[DFT-PBEsol] cubic GaRhTiMg (space group F4̄3m, no. 216): m_e* = 1.60 m_0
[DFT-r2SCAN] BaTeBr (space group Immm) (remark: doubtful): m_e* = 0.23 m_0